Calculated properties

Calculations on an isolated 1.77 nm thick (001) slab of tetragonal NbAs (niobium monoarsenide) [No. 109] (12 atomic planes, different top and bottom terminations (top: Nb), ordered array of 8.3 N adatoms per nm² on the upper surface, at 300 K, current flow in the better-conducting in-plane ⟨100⟩ direction) with DFT-r2SCAN (remark: not checked against measurements) yield a ballistic conductance normalised to width of 6.94 G₀/nm, a ballistic conductance per unit cross-sectional area of 0.304 ×10¹⁵ S/m², a bulk-normalized ballistic conductance per area of 6.03 and a σ/σ_bulk (same constant τ) of 4.91.
With PBEsol on rescaled r2SCAN geometries, we obtain for an isolated 0.56 nm thick (100) slab of orthorhombic PtSi (platinum monosilicide) [No. 62] (8-atomic-layer slab, both surfaces Si-terminated, unrelaxed spacing of 0.96 Å to the subsurface Pt layer, T = 300 K, transport along [010]) (remark: not checked against measurements) a G_ball/W (ΔE_F = -0.2 eV) of 5.96 G₀/nm, a G_ball/W (ΔE_F = -0.1 eV) of 6.20 G₀/nm, a G_ball/W (ΔE_F = +0.1 eV) of 4.77 G₀/nm and a G_ball/W (ΔE_F = +0.2 eV) of 4.38 G₀/nm.
Calculations on an isolated 0.78 nm thick (111) slab of cubic RuAl (ruthenium monoaluminide) [No. 221] (9 atomic layers, Al-terminated on both sides, ordered O adlayer of 6.5 atoms/nm² on the top surface, T = 300 K, transport along [1-21]) with DFT-r2SCAN (remark: not checked against measurements) yield a ballistic conductance normalised to width of 5.57 G₀/nm, a ballistic conductance per unit cross-sectional area of 0.557 ×10¹⁵ S/m², a bulk-normalized ballistic conductance per area of 0.407, a σ/σ_bulk (same constant τ) of 0.241 and a G_bal/G_bal,clean along the same crystal direction of 1.11.
Calculations on an isolated 1.14 nm thick (110) slab of cubic Cu (copper) [No. 225] ([1-10] transport, 9 ML slab, 300 K) with RPBE on rescaled r2SCAN geometries (remark: not checked against measurements) yield a G_ball/W (ΔE_F = -0.2 eV) of 16.9 G₀/nm, a G_ball/W (ΔE_F = -0.1 eV) of 17.2 G₀/nm, a G_ball/W (ΔE_F = +0.1 eV) of 17.2 G₀/nm and a G_ball/W (ΔE_F = +0.2 eV) of 17.2 G₀/nm.
With RPBE on rescaled r2SCAN geometries, we obtain for an isolated 0.63 nm thick (100) slab of cubic Mo (molybdenum) [No. 229] (4 atomic layers thick, top surface covered by an ordered fluorine overlayer at 10.1 atoms nm⁻², T = 300 K, current ∥ [011]) (remark: not checked against measurements) a G_ball/W (ΔE_F = -0.2 eV) of 8.29 G₀/nm, a G_ball/W (ΔE_F = -0.1 eV) of 7.01 G₀/nm, a G_ball/W (ΔE_F = +0.1 eV) of 6.72 G₀/nm and a G_ball/W (ΔE_F = +0.2 eV) of 7.07 G₀/nm.
With RPBE on rescaled r2SCAN geometries, we obtain for an isolated 1.89 nm thick (110) slab of cubic RhAl (rhodium aluminide) [No. 221] ([1-10] transport, 9 ML slab, 300 K) (remark: not checked against measurements) a G_ball/W (ΔE_F = -0.2 eV) of 8.60 G₀/nm, a G_ball/W (ΔE_F = -0.1 eV) of 8.16 G₀/nm, a G_ball/W (ΔE_F = +0.1 eV) of 9.33 G₀/nm and a G_ball/W (ΔE_F = +0.2 eV) of 11.2 G₀/nm.
Calculations on an isolated 2.98 nm thick (001) slab of orthorhombic TiSi₂ (titanium disilicide) [No. 70] (a < b < c, 14 atomic layers thick, T = 300 K, transport along [1-10]) with DFT-r2SCAN (remark: not checked against measurements) yield a G_ball/W (ΔE_F = -0.2 eV) of 20.9 G₀/nm, a G_ball/W (ΔE_F = -0.1 eV) of 19.6 G₀/nm, a G_ball/W (ΔE_F = +0.1 eV) of 18.2 G₀/nm and a G_ball/W (ΔE_F = +0.2 eV) of 19.4 G₀/nm.
Calculations on an isolated 1.1 nm thick (111) slab of cubic Rh (elemental rhodium) [No. 225] (5 atomic layers thick, top surface covered by an ordered nitrogen overlayer at 8 atoms nm⁻², T = 300 K, current ∥ [1-21]) with DFT-r2SCAN (remark: not checked against measurements; magnetic here, unlike the bulk, perhaps spuriously; functionals differ widely on its moments; the adsorbed layer is unstable against desorbing as molecules) yield a G_ball/W (ΔE_F = -0.2 eV) of 22.2 G₀/nm, a G_ball/W (ΔE_F = -0.1 eV) of 22.2 G₀/nm, a G_ball/W (ΔE_F = +0.1 eV) of 20.8 G₀/nm and a G_ball/W (ΔE_F = +0.2 eV) of 20.3 G₀/nm.
Calculations on an isolated 0.49 nm thick (100) slab of orthorhombic Ni₂Si (dinickel silicide) [No. 62] (12 atomic layers, symmetric Ni termination, as-cut d_12 = 0.63 Å to the subsurface Ni layer, T = 300 K, I ∥ [001]) with RPBE on rescaled r2SCAN geometries (remark: not checked against measurements) yield a ballistic conductance normalised to width of 5.06 G₀/nm, a ballistic conductance per unit cross-sectional area of 0.780 ×10¹⁵ S/m², a bulk-normalized ballistic conductance per area of 1.32 and a σ/σ_bulk (same constant τ) of 1.05.
With PBEsol on rescaled r2SCAN geometries, we obtain for an isolated 0.72 nm thick (110) slab of cubic Al₃Sc (scandium trialuminide) [No. 221] (5 atomic layers, Al-terminated on both sides, ordered F adlayer of 4.2 atoms/nm² on the top surface, T = 300 K, transport along [1-10]) (remark: not checked against measurements) a ballistic conductance normalised to width of 5.14 G₀/nm, a ballistic conductance per unit cross-sectional area of 0.553 ×10¹⁵ S/m², a bulk-normalized ballistic conductance per area of 0.960, a σ/σ_bulk (same constant τ) of 0.604 and a G_bal/G_bal,clean along the same crystal direction of 0.839.
Calculations on an isolated 0.67 nm thick (010) slab of orthorhombic NiSi (nickel monosilicide) [No. 62] (4 atomic layers thick, top surface covered by an ordered nitrogen overlayer at 3.5 atoms nm⁻², T = 300 K, current ∥ [100]) with DFT-r2SCAN (remark: not checked against measurements) yield a G_ball/W (ΔE_F = -0.2 eV) of 3.21 G₀/nm, a G_ball/W (ΔE_F = -0.1 eV) of 3.42 G₀/nm, a G_ball/W (ΔE_F = +0.1 eV) of 3.73 G₀/nm and a G_ball/W (ΔE_F = +0.2 eV) of 3.43 G₀/nm.
With RPBE on rescaled r2SCAN geometries, we obtain for an isolated 1.78 nm thick (111) slab of cubic Ir (iridium) [No. 225] (8 atomic layers thick, top surface covered by an ordered oxygen overlayer at 7.8 atoms nm⁻², T = 300 K, current ∥ [10-1]) (remark: not checked against measurements) a ballistic conductance normalised to width of 31.5 G₀/nm, a ballistic conductance per unit cross-sectional area of 1.36 ×10¹⁵ S/m², a bulk-normalized ballistic conductance per area of 0.681, a σ/σ_bulk (same constant τ) of 0.474 and a G_bal/G_bal,clean along the same crystal direction of 0.802.
Calculations on a free-standing 1.09 nm thick (112) film of TaP [I41md] (10 atomic layers, unlike faces with the top one Ta-terminated, 300 K, current along [11-1]) with DFT-r2SCAN (remark: not checked against measurements; magnetic here, unlike the bulk, perhaps spuriously; functionals differ widely on its moments) yield a G_ball/W (ΔE_F = -0.2 eV) of 1.75 G₀/nm, a G_ball/W (ΔE_F = -0.1 eV) of 2.50 G₀/nm, a G_ball/W (ΔE_F = +0.1 eV) of 3.25 G₀/nm and a G_ball/W (ΔE_F = +0.2 eV) of 2.82 G₀/nm.
Calculations on an isolated 0.68 nm thick (110) slab of tetragonal MoSi₂ (moly disilicide) [No. 139] ([1-1-1] transport, 3 ML slab, 300 K) with DFT-r2SCAN (remark: not checked against measurements) yield a ballistic conductance normalised to width of 4.97 G₀/nm, a ballistic conductance per unit cross-sectional area of 0.567 ×10¹⁵ S/m², a bulk-normalized ballistic conductance per area of 4.19 and a σ/σ_bulk (same constant τ) of 2.87.
Calculations on a free-standing 2.98 nm thick (0001) film of WC [P-6m2] (21 atomic layers, both faces W-terminated, 300 K, current along [1-100]) with PBEsol + non-self-consistent spin-orbit coupling on rescaled r2SCAN geometries (remark: not checked against measurements) yield a G_ball/W (ΔE_F = -0.2 eV) of 15.6 G₀/nm, a G_ball/W (ΔE_F = -0.1 eV) of 14.6 G₀/nm, a G_ball/W (ΔE_F = +0.1 eV) of 11.5 G₀/nm and a G_ball/W (ΔE_F = +0.2 eV) of 10.7 G₀/nm.
With RPBE on rescaled PBEsol geometries, we obtain for a free-standing 1.13 nm thick (111) film of Pt [Fm-3m] (5 atomic layers, 300 K, current along [1-21]) (remark: not checked against measurements) a ballistic conductance normalised to width of 26.4 G₀/nm, a ballistic conductance per unit cross-sectional area of 1.77 ×10¹⁵ S/m², a bulk-normalized ballistic conductance per area of 0.869 and a σ/σ_bulk (same constant τ) of 0.690.
With DFT-r2SCAN, we obtain for an isolated 1.07 nm thick (111) slab of cubic NiAl (nickel monoaluminide) [No. 221] (13 atomic planes, both outermost planes Al, [10-1] transport at 300 K) (remark: not checked against measurements) a G_ball/W (ΔE_F = -0.2 eV) of 10.8 G₀/nm, a G_ball/W (ΔE_F = -0.1 eV) of 10.1 G₀/nm, a G_ball/W (ΔE_F = +0.1 eV) of 10.0 G₀/nm and a G_ball/W (ΔE_F = +0.2 eV) of 10.8 G₀/nm.
With RPBE on rescaled r2SCAN geometries, we obtain for a free-standing 0.43 nm thick (100) film of Mo3Si [Pm-3n] (3 atomic layers, both faces Mo/Si-terminated, 300 K, current along the less conductive in-plane <100> axis) (remark: not checked against measurements) a G_ball/W (ΔE_F = -0.2 eV) of 5.43 G₀/nm, a G_ball/W (ΔE_F = -0.1 eV) of 5.48 G₀/nm, a G_ball/W (ΔE_F = +0.1 eV) of 5.15 G₀/nm and a G_ball/W (ΔE_F = +0.2 eV) of 5.34 G₀/nm.
Calculations on a free-standing 1.12 nm thick (111) film of CoSi2 [Fm-3m] (11 atomic layers, both faces Si-terminated and cut 1.53 Å above the next Si layer, 300 K, current along [1-21]) with DFT-r2SCAN (remark: not checked against measurements) yield a ballistic conductance normalised to width of 10.5 G₀/nm, a ballistic conductance per unit cross-sectional area of 0.721 ×10¹⁵ S/m², a bulk-normalized ballistic conductance per area of 0.888 and a σ/σ_bulk (same constant τ) of 0.636.
Calculations on an isolated 0.88 nm thick (100) slab of cubic CoSi (cobalt monosilicide) [No. 198] (16-atomic-layer slab, Co/Si termination on both sides, each cleaved 0.87 Å above the next Co/Si layer, in-plane current along the less conductive <100> direction at 300 K) with DFT-r2SCAN (remark: not checked against measurements; magnetic here, unlike the bulk, perhaps spuriously; functionals differ widely on its moments) yield a G_ball/W (ΔE_F = -0.2 eV) of 3.06 G₀/nm, a G_ball/W (ΔE_F = -0.1 eV) of 2.30 G₀/nm, a G_ball/W (ΔE_F = +0.1 eV) of 1.63 G₀/nm and a G_ball/W (ΔE_F = +0.2 eV) of 2.57 G₀/nm.
Calculations on an isolated 1.22 nm thick (100) slab of cubic PtAl [No. 198] (at 300 K, transport along the better-conducting in-plane <100> axis, 10 atomic layers thick, two Al/Pt surfaces each cut 0.92 Å above the adjacent Al/Pt layer) with DFT-r2SCAN (remark: not checked against measurements) yield a ballistic conductance normalised to width of 5.00 G₀/nm, a ballistic conductance per unit cross-sectional area of 0.318 ×10¹⁵ S/m², a bulk-normalized ballistic conductance per area of 1.57 and a σ/σ_bulk (same constant τ) of 1.48.
With PBEsol on rescaled r2SCAN geometries, we obtain for an isolated 1.84 nm thick (110) slab of tetragonal CuAl₂ (copper dialuminide) [No. 140] (17 atomic layers, Al termination on both faces, as-cut d_12 = 1.35 Å to the subsurface Al layer, ordered F overlayer on the top face, coverage 4.9 atoms nm⁻², T = 300 K, I ∥ [001]) (remark: not checked against measurements) a ballistic conductance normalised to width of 15.1 G₀/nm, a ballistic conductance per unit cross-sectional area of 0.634 ×10¹⁵ S/m², a bulk-normalized ballistic conductance per area of 0.554, a σ/σ_bulk (same constant τ) of 0.370 and a G_bal/G_bal,clean along the same crystal direction of 0.730.
Calculations on a free-standing 0.62 nm thick (110) film of RuSi [Pm-3m] (3 atomic layers, 300 K, current along [001]) with RPBE on rescaled r2SCAN geometries (remark: not checked against measurements) yield a ballistic conductance normalised to width of 7.70 G₀/nm, a ballistic conductance per unit cross-sectional area of 0.954 ×10¹⁵ S/m², a bulk-normalized ballistic conductance per area of 2.15 and a σ/σ_bulk (same constant τ) of 1.16.
Calculations on an isolated 1.15 nm thick (111) slab of cubic Nb (columbium) [No. 229] ([10-1] transport, 12 ML slab, 300 K) with DFT-r2SCAN (remark: not checked against measurements; magnetic here, unlike the bulk, perhaps spuriously; functionals differ widely on its moments) yield a G_ball/W (ΔE_F = -0.2 eV) of 10.6 G₀/nm, a G_ball/W (ΔE_F = -0.1 eV) of 5.81 G₀/nm, a G_ball/W (ΔE_F = +0.1 eV) of 6.26 G₀/nm and a G_ball/W (ΔE_F = +0.2 eV) of 6.95 G₀/nm.